First-principles data

Within rev-vdW-DF2//r2SCAN+rVV10, the reaction Al* + 3 F* + 2 SiH4(g) → AlH2F(g) + 2 SiH3F(g) at the added Al atom (originally bonded to 5 F) on α-AlF3(01-12) with a single AlF3 ad-unit (surface area of 1.92 nm² per cell) (remark: r2SCAN+rVV10 missed its lab check on which materials etch) is found to have an overall reaction energy per atom removed of 3.94 eV.

Within r2SCAN+rVV10, the reaction Al* + 3 F* + 3 SiCl4(g) → Al vacancy + AlCl3(g) + 3 SiFCl3(g) at a top Al atom (originally bonded to 3 O and 3 F) on (0001) surface of fluorinated α-Al2O3, 15.3 F atoms/nm² (surface area of 1.37 nm² per cell) (remark: this method missed its lab check on which materials etch) is found to have an overall reaction energy per atom removed of 3.90 eV.